Calculations on cubic Nb₄C₃N (space group Pm3̄m) with MACE-MPA-0 (machine-learned potential) (remark: doubtful: the cell and its end members may not have kept one structure) yield a mixing energy relative to NbC and NbN in the Fm3̄m structure of -19.85 meV atom⁻¹.

Calculations on cubic Nb₄CN₃ (space group Pm3̄m) with DFT (r2SCAN) (remark: doubtful: the cell and its end members may not have kept one structure) yield a mixing energy relative to NbC and NbN in the Fm3̄m structure of -2.959 meV atom⁻¹.